compound, space group, functional, result
Sr₂Pd₄In₃Ge, "P4̄m2, no. 115", r²SCAN, average Bader charge of Sr 1.43 e; average Bader charge of Pd -0.88 e; average Bader charge of In 0.28 e; average Bader charge of Ge -0.18 e
La3HfN4, Pmn21, r²SCAN, average Bader charge of La 1.70 e; average Bader charge of Hf 2.21 e; average Bader charge of N -1.83 e
La₂Pt₄AuGe₃, "P4̄m2, no. 115", r²SCAN, average Bader charge of La 1.71 e; average Bader charge of Pt -0.97 e; average Bader charge of Au -0.44 e; average Bader charge of Ge 0.30 e
Zr₅P₂Se₄, "R3̄m, no. 166", r2SCAN+rVV10, average Bader charge of Zr 1.70 e; average Bader charge of P -1.87 e; average Bader charge of Se -1.19 e
Rb₃CaNp₂O₉, "P3m1, no. 156", r2SCAN+U, average Bader charge of Rb 0.85 e; average Bader charge of Ca 1.62 e; average Bader charge of Np 2.86 e; average Bader charge of O -1.10 e
RbTlAgI3, P21/m, r2SCAN+rVV10, average Bader charge of Rb 0.82 e; average Bader charge of Tl 0.62 e; average Bader charge of Ag 0.31 e; average Bader charge of I -0.58 e
Cs₄Ag₃CuF₁₂, "Im3̄m, no. 229", r2SCAN+U, average Bader charge of Cs 0.92 e; average Bader charge of Ag 1.11 e; average Bader charge of Cu 1.68 e; average Bader charge of F -0.73 e
CsTaWO₆, "Imma, no. 74", r²SCAN, average Bader charge of Cs 0.92 e; average Bader charge of Ta 3.07 e; average Bader charge of W 3.20 e; average Bader charge of O -1.20 e
Sr2Pt4CuSn3, P-4m2, r²SCAN, average Bader charge of Sr 1.45 e; average Bader charge of Pt -1.17 e; average Bader charge of Cu 0.12 e; average Bader charge of Sn 0.55 e
HfZrMn₄, "P6₃mc, no. 186", r²SCAN, average Bader charge of Hf 1.07 e; average Bader charge of Zr 1.18 e; average Bader charge of Mn -0.56 e
Al₂S₃, "C2/m, no. 12", r²SCAN, average Bader charge of Al 2.37 e; average Bader charge of S -1.58 e
Hf3Ti2Sb3, P63/mcm, r²SCAN, average Bader charge of Hf 1.05 e; average Bader charge of Ti 0.98 e; average Bader charge of Sb -1.70 e
SnIrTe, "P2₁/c, no. 14", r²SCAN, average Bader charge of Sn 0.77 e; average Bader charge of Ir -0.74 e; average Bader charge of Te -0.02 e
Mg₂FeSbO₆, "P2₁/m, no. 11", r2SCAN+U, average Bader charge of Mg 1.77 e; average Bader charge of Fe 1.95 e; average Bader charge of Sb 3.05 e; average Bader charge of O -1.42 e
Na₂PaSnTe₄, "P2/m, no. 10", r2SCAN+rVV10, average Bader charge of Na 0.85 e; average Bader charge of Pa 1.88 e; average Bader charge of Sn 0.77 e; average Bader charge of Te -1.09 e
Ti4Mo3Pd, Pmmm, r²SCAN, average Bader charge of Ti 1.16 e; average Bader charge of Mo -1.05 e; average Bader charge of Pd -1.49 e
CaNiF₄, "C2/c, no. 15", r2SCAN+U, average Bader charge of Ca 1.70 e; average Bader charge of Ni 1.49 e; average Bader charge of F -0.80 e
CdAs2O6, P-31m, r²SCAN, average Bader charge of Cd 1.47 e; average Bader charge of As 2.88 e; average Bader charge of O -1.21 e
Ni15RhGe4, P4/mmm, r²SCAN, average Bader charge of Ni -0.03 e; average Bader charge of Rh -0.29 e; average Bader charge of Ge 0.20 e
Ag₂MnInS₄, "I4̄, no. 82", r²SCAN, average Bader charge of Ag 0.47 e; average Bader charge of Mn 1.25 e; average Bader charge of In 1.34 e; average Bader charge of S -0.88 e
Tl₂SrSnO₆, "R3, no. 146", r²SCAN, average Bader charge of Tl 1.56 e; average Bader charge of Sr 1.63 e; average Bader charge of Sn 2.53 e; average Bader charge of O -1.21 e
Ba₂PtGa₇, "P4̄m2, no. 115", r²SCAN, average Bader charge of Ba 1.23 e; average Bader charge of Pt -1.14 e; average Bader charge of Ga -0.19 e
AgPtTeO6, C2/c, r²SCAN, average Bader charge of Ag 1.11 e; average Bader charge of Pt 1.69 e; average Bader charge of Te 3.30 e; average Bader charge of O -1.02 e
TbZnSn, P63/mmc, r²SCAN, average Bader charge of Tb 1.49 e; average Bader charge of Zn -0.40 e; average Bader charge of Sn -1.10 e
Sr₂Rh₄PtSn₃, "P4̄m2, no. 115", r²SCAN, average Bader charge of Sr 1.43 e; average Bader charge of Rh -0.77 e; average Bader charge of Pt -0.73 e; average Bader charge of Sn 0.32 e
YbCoIn₅, "P4/mmm, no. 123", r²SCAN, average Bader charge of Yb 1.25 e; average Bader charge of Co -0.44 e; average Bader charge of In -0.16 e
Hf₆PtAs₂, "P6̄2m, no. 189", r²SCAN, average Bader charge of Hf 1.06 e; average Bader charge of Pt -2.60 e; average Bader charge of As -1.88 e
LaEr₃S₆, "P2₁/m, no. 11", r²SCAN, average Bader charge of La 1.93 e; average Bader charge of Er 1.99 e; average Bader charge of S -1.31 e
BaCu4Ge2, Cmmm, r²SCAN, average Bader charge of Ba 1.29 e; average Bader charge of Cu -0.06 e; average Bader charge of Ge -0.52 e
Rb₅Nb₂S₄Cl₉, "Immm, no. 71", r2SCAN+rVV10, average Bader charge of Rb 0.86 e; average Bader charge of Nb 1.90 e; average Bader charge of S -0.40 e; average Bader charge of Cl -0.73 e
SbF₃, "Imm2, no. 44", r2SCAN+rVV10, average Bader charge of Sb 2.26 e; average Bader charge of F -0.75 e
YVO₂(SeO₃)₂, "Aem2, no. 39", r²SCAN, average Bader charge of Y 2.33 e; average Bader charge of V 2.33 e; average Bader charge of Se 2.15 e; average Bader charge of O -1.12 e